Sn3Bi2As6 (R3m)
functional: HSE06
calculated Eg: 0.00 eV

Zn7HgSe7Te (P3m1), +1% uniaxial strain along [0001]
functional: PBE0
calculated Eg: 1.68 eV

FeRhCaAsP (Imm2)
functional: HSE06
calculated Eg: 0.00 eV

H2InCl5 (P1)
functional: HSE06+D3
calculated Eg: 5.14 eV

PuNTe (P4/nmm)
functional: HSE12
calculated Eg: 0.00 eV

Ta2Nb2Ru5Co (P-1)
functional: r²SCAN
calculated Eg: 0.00 eV

PtW3S6Se2 (P3m1)
functional: revTPSS
calculated Eg: 0.00 eV

WCuRbO4 (I-4), +3% biaxial strain in the (001) plane
functional: DD-r²SCANH
calculated Eg: 4.26 eV